First-principles data

single-layer Ga$_{2}$S$_{3}$ with an α-In$_{2}$Se$_{3}$-type structure, at -1% biaxial strain, uniform polarization reversal at fixed lattice, starting with the fourfold metal below and sixfold above, s is the path length over all atoms | r2SCAN+rVV10 (remark: not checked against measurements) | energy relative to the start at s = 0.34 Å: 9.8 meV per 5-atom cell | energy relative to the start at s = 0.68 Å: 32.9 meV per 5-atom cell | energy relative to the start at s = 1.02 Å: 65.3 meV per 5-atom cell | energy relative to the start at s = 1.35 Å: 93.3 meV per 5-atom cell | energy relative to the start at s = 1.67 Å: 108.5 meV per 5-atom cell | energy relative to the start at s = 1.96 Å: 110.1 meV per 5-atom cell
a single Ru adatom on Ta(110) with Sn in a quarter of its top layer | r2SCAN+rVV10 (remark: the added element's arrangement is assumed) | distance to the nearest Ta atom (at its lowest site): 2.46 Å | height above the clean surface's outermost atom (at its lowest site): 1.27 Å | Bader charge (at its lowest site): -0.89 e | magnitude of its Hirshfeld spin moment (at its lowest site): 0.00 μB
the gas-phase dissociation IrCp(CO)(NH3)⁺ → IrCp(CO) + NH3⁺ | ωB97M-V//ωB97X-D3(BJ) (remark: not checked against measurements; a ground state's spin is unsure) | dissociation energy at 0 K: 5.63 eV
InGaZnO4 (P2/m), W on In's site next to a vacancy of In, Ga and Zn ordered in rows, charge +1, spin 1/2, on the In site with 6 O at a mean 2.19 Å and the In site with 6 O at a mean 2.19 Å, about C1 symmetry, nucleus: In with 6 O at 2.14 to 2.22 Å, 5.06 Å from the atom with the most spin | r2SCAN on HSE06 geometries (remark: the isotropic part lacks core polarization) | isotropic ¹¹⁵In hyperfine coupling a: -6.20 MHz | axial ¹¹⁵In hyperfine coupling b (A∥ = a + 2b): 0.30 MHz